Simulation summary

non-crystalline In-Ga oxide of metal composition In:Ga = 1:2, O atom (neighbours Ga at 1.88 Å (which has 5 O), In at 2.06 Å (6 O), In at 2.17 Å (6 O); 3.12 Å from the defect) at an O vacancy (charge 0; the missing O was bonded to 3 Ga; nearest metals Ga at 1.5 Å, Ga at 1.5 Å, Ga at 2.4 Å, Ga at 3.0 Å and Ga at 3.0 Å), 1 eV line broadening, absolute energy scale set by the measured peak of ZnO by r²SCAN with half a core hole (remark: such values missed their lab check; a learned potential made the glass) => photon energy at which the O K-edge absorption cross section first reaches 0.25 Mb 531.33 eV, center of gravity of the O K-edge absorption from 528 to 548 eV 538.92 eV, photon energy of the 1st of 5 absorption maxima at the oxygen K edge 532.6 eV, position of the 2nd of 5 oxygen K-edge absorption peaks 534.7 eV, E_peak (O K-edge absorption, peak 3 of 5) 537.0 eV, 4th peak energy in O K-XANES (of 5 peaks) 540.5 eV
non-crystalline Ga-Zn oxide of metal composition Ga:Zn = 1:1, Zn atom (neighbours O at 1.95, 1.99 and 2.04 Å; H at 1.64 Å; nearest metal Zn at 2.84 Å; 1.64 Å from the defect) at interstitial H (charge -1; as H on metal; nearest metals Zn at 1.6 Å, Ga at 1.8 Å, Zn at 2.4 Å, Ga at 3.0 Å and Zn at 3.1 Å) by LAK ΔSCF on r²SCAN geometries (remark: not checked against measurements; a learned potential made the glass; usually not the lowest form at this charge; without the cell's charged background, about 0.2 eV higher per unit of positive charge) => Zn 2p core-level binding energy shift relative to the Zn average in the defect-free film -0.26 eV
platinum dialuminide (No. 225), fluorite phase, under isotropic tensile stress by DFT-r2SCAN => σ_hyd (tensile, mean linear strain 0.8%) 3.23 GPa, σ_hyd (tensile, mean linear strain 2%) 7.42 GPa, σ_hyd (tensile, mean linear strain 4%) 12.9 GPa, σ_hyd (tensile, mean linear strain 6%) 16.8 GPa, σ_hyd (tensile, mean linear strain 8%) 19.5 GPa, σ_hyd (tensile, mean linear strain 10%) 21.2 GPa
indium(III) arsenide, Mn dopant on an In site, charge state -1, 5 unpaired electrons by DFT-r2SCAN (remark: the host's gap nearly or wholly closes in this functional) => diagonal element of the isotropic on-site force-constant matrix of Mn 6.5 eV/Å²